Calculated properties

Task: estimate the r2SCAN+rVV10 result for Lu5Sn3O in I4/mcm (remark: the magnetic order is undecided).
Answer: highest magnetic moment on any atom 0.07 μB, magnetic polarization J 0.07 T and absolute DOS spin polarization at EF 68 %

Q: What does r2SCAN+rVV10 give for pyrite-type manganese ditelluride?
A: The highest magnetic moment on any atom is 4.36 μB, the magnetic polarization J is 0.00 T and the E(lowest non-FM order) − E(FM) is -110 meV per magnetic atom.
Measurements on it find an ordered moment of 5 μB (cubic, for Mn, 4.2 K).